First-principles data

B3LYP-D4/C-PCM with 12 explicit outer waters gives [Ce(C5H7O2)2(H2O)4]⁺ in aqueous solution (square antiprismatic, doublet, ligand bound by 4 carbonyl O; ligand, in any protonation state: acetylacetonate) an average cerium–carbonyl O bond length of 2.482 Å, a ⟨r(Ce–OH2)⟩ of 2.592 Å, a number of hydrogen bonds donated to outer-sphere water molecules of 8 and a number of HOH···solute hydrogen bonds from the outer waters of 6.